DFT results

* BiNiO(AsO$_4$) (P-1), (12-1) facet, top layer O (out of 3 O), then Ni, BiO, As, O, 2 O (out of 3 O) and 3 O: r²SCAN+U surface LUMO depth below the bulk conduction band minimum 0.82 eV, isotropic surface stress f (tensile positive) 0.9 N/m